First-principles data

Task: estimate the r²SCAN result for a neutral Ga vacancy (site 3 of 3) in InGaPAs (space group Pm, monoclinic) (24 atoms per supercell).
Answer: mean outward shift of the defect site's first shell of neighbours -0.101 Å and largest shift of a host atom 0.302 Å

Q: What does r²SCAN give for a neutral Pt vacancy in W2Ir5Pt (space group Amm2, orthorhombic) (32 atoms per supercell)?
A: The mean outward shift of the defect site's first shell of neighbours is -0.056 Å and the largest shift of a host atom is 0.110 Å.

Q: What does r²SCAN give for a neutral Y vacancy in YScInN3 (space group P2/m, monoclinic) (24 atoms per supercell)?
A: The mean outward shift of the defect site's first shell of neighbours is 0.097 Å and the largest shift of a host atom is 0.119 Å.

Q: What does r²SCAN give for a neutral Cu vacancy in Ti2MnRh2CuGa2 (space group P-4m2, tetragonal) (32 atoms per supercell)?
A: The mean outward shift of the defect site's first shell of neighbours is -0.022 Å and the largest shift of a host atom is 0.084 Å.

Q: What does r²SCAN give for a neutral Au vacancy in RhAuCu4 (space group F-43m) (24-atom cell)?
A: The mean outward shift of the defect site's first shell of neighbours is -0.033 Å and the largest shift of a host atom is 0.072 Å.

Q: What does r²SCAN give for a neutral vanadium vacancy in VFe2Pt9 (space group P4/mmm, tetragonal) (48 atoms per supercell)?
A: The mean outward shift of the defect site's first shell of neighbours is -0.005 Å and the largest shift of a host atom is 0.049 Å.

Task: estimate the r²SCAN result for a neutral W antisite on the Mo site (site 2 of 5) in WMo11 (space group Immm, orthorhombic) (24 atoms per supercell).
Answer: mean outward shift of the defect site's first shell of neighbours 0.002 Å and largest shift of a host atom 0.004 Å

Task: estimate the r²SCAN result for a neutral As antisite on the In site (site 2 of 2) in In2Al5As7 (space group Cm, monoclinic) (42 atoms per supercell).
Answer: mean outward shift of the defect site's first shell of neighbours 0.003 Å and largest shift of a host atom 0.068 Å

Q: What does r²SCAN give for a neutral Si vacancy (site 1 of 8) in Zr3Ti4NiSi8 (space group Pm, monoclinic) (32 atoms per supercell)?
A: The mean outward shift of the defect site's first shell of neighbours is -0.010 Å and the largest shift of a host atom is 0.123 Å.

Q: What does r²SCAN give for a neutral Cr vacancy (site 1 of 4) in Ta3Cr8Ga (space group P3m1, trigonal) (36 atoms per supercell)?
A: The mean outward shift of the defect site's first shell of neighbours is -0.060 Å and the largest shift of a host atom is 0.061 Å.

Q: What does r2SCAN+D3(BJ) give for a neutral S antisite on the Se site (site 5 of 5) in Hf5S3Se5Te2 (space group P3m1, trigonal) (45 atoms per supercell)?
A: The mean outward shift of the defect site's first shell of neighbours is -0.034 Å and the largest shift of a host atom is 0.034 Å.

Task: estimate the r²SCAN result for a neutral Rb vacancy (site 2 of 3) in Rb3KCu2P2 (space group Pm) (32-atom cell).
Answer: mean outward shift of the defect site's first shell of neighbours -0.084 Å and largest shift of a host atom 0.666 Å